DFT results

Calculations on interstitial N in the Cu(111) subsurface (the most weakly bound atom of an adsorbed layer of 9.9 N atoms/nm² (5 per cell), with the others left on the surface, most stable site 2.15 to 4.3 Å deep) with r2SCAN+rVV10 on rescaled rev-vdW-DF2 geometries (remark: the same calculation in rev-vdW-DF2 missed its lab check on pure metals; the layer reconstructs the surface, and other reconstructions may be lower; metastable, as a structure with two adatoms bonded lies lower; reference state: metastable, as a structure with two adatoms bonded lies lower) yield an energy relative to the adsorbed state N* of -0.97 eV. With r2SCAN+rVV10 on rescaled rev-vdW-DF2 geometries, we obtain for subsurface interstitial N in stepped Ru(101̄5) (the most weakly bound atom of an adsorbed layer of 4.9 N atoms/nm² (5 per cell), with the others left on the surface, most stable site 2.15 to 4.3 Å deep) (remark: the same calculation in rev-vdW-DF2 missed its lab check on pure metals) an energy relative to the adsorbed state N* of 2.65 eV. With BEEF-vdW on rescaled rev-vdW-DF2 geometries, we obtain for N absorbed interstitially just under the Al-terminated Al₃Ti(110) surface (the most weakly bound atom of an adsorbed layer of 10.0 N atoms/nm² (7 per cell), with the others left on the surface, most stable site 2.15 to 5 Å deep) (remark: the same calculation in rev-vdW-DF2 missed its lab check on pure metals; the layer reconstructs the surface, and other reconstructions may be lower; a whole plane shifted sideways, so it may depend on the slab's size; reference state: metastable, as a structure with a displaced host atom lies over 1 eV lower) an energy relative to the adsorbed state N* of 0.11 eV. Calculations on interstitial N in the subsurface region of the Si-terminated h-MoSi₂(101̄1) surface (the most weakly bound atom of an adsorbed layer of 5.6 N atoms/nm² (4 per cell), with the others left on the surface, most stable site 2.15 to 4.3 Å deep) with rev-vdW-DF2 (remark: this method missed its lab check on pure metals; the layer reconstructs the surface, and other reconstructions may be lower; reference state: metastable, as a structure with another adatom moved lies lower) yield an energy relative to the adsorbed state N* of 2.28 eV. With BEEF-vdW on rescaled rev-vdW-DF2 geometries, we obtain for interstitial nitrogen just below the Ni/Si-terminated (010) surface of NiSi (axes b < a < c, the most weakly bound atom of an adsorbed layer of 10.4 N atoms/nm² (6 per cell), with the others left on the surface, most stable site up to 2.15 Å deep) (remark: the same calculation in rev-vdW-DF2 missed its lab check on pure metals; a host atom moved far off its site; metastable, as a structure with a displaced host atom lies lower) an energy relative to the adsorbed state N* of 0.83 eV. With r2SCAN+rVV10 on rescaled rev-vdW-DF2 geometries, we obtain for N absorbed interstitially just under the Si-terminated (112) surface of WSi₂ (tetragonal) (the most weakly bound atom of an adsorbed layer of 9.7 N atoms/nm² (8 per cell), with the others left on the surface, most stable site 2.15 to 4.3 Å deep) (remark: the same calculation in rev-vdW-DF2 missed its lab check on pure metals; the layer reconstructs the surface, and other reconstructions may be lower; reference state: metastable, as a structure with one of the layer's atoms under the surface lies lower) an energy relative to the adsorbed state N* of 2.84 eV. Calculations on interstitial nitrogen just below the Al/Ru-terminated (110) surface of RuAl (the most weakly bound atom of an adsorbed layer of 5.3 N atoms/nm² (4 per cell), with the others left on the surface, most stable site up to 2.15 Å deep) with r2SCAN+rVV10 on rescaled rev-vdW-DF2 geometries (remark: the same calculation in rev-vdW-DF2 missed its lab check on pure metals; the slab may have a lower magnetic state) yield an energy relative to the adsorbed state N* of 0.92 eV. Calculations on N absorbed interstitially just under the Sc-terminated ScSi(010) surface (axes c < a < b, the most weakly bound atom of an adsorbed layer of 10.3 N atoms/nm² (6 per cell), with the others left on the surface, most stable site up to 2.15 Å deep) with BEEF-vdW on rescaled rev-vdW-DF2 geometries (remark: the same calculation in rev-vdW-DF2 missed its lab check on pure metals) yield an energy relative to the adsorbed state N* of 0.34 eV.